{"compound": "a-InGaZnO₄ obtained at a quenching rate of 3 K ps⁻¹", "system": "H atom (of a hydroxyl; nearest O at 0.963 and 2.81 Å; its O has Ga at 1.98 Å (which has 5 O), Ga at 2.04 Å (5 O), Zn at 2.40 Å (5 O)) at interstitial H (charge -1; as a hydroxyl; nearest metals Ga at 2.6 Å, Ga at 2.6 Å, Zn at 3.1 Å, Zn at 3.1 Å and Zn at 3.2 Å)", "method": "HSE06 on r²SCAN geometries", "remark": "such values missed their lab check, which had only other elements; a learned potential made the glass; metals trap two of the electrons, and in HSE06 such forms are almost never as stable as charge +1; includes a lasting rearrangement of the glass", "quadrupolar coupling C_Q(²H) [MHz]": 0.313, "EFG asymmetry parameter η": 0.03}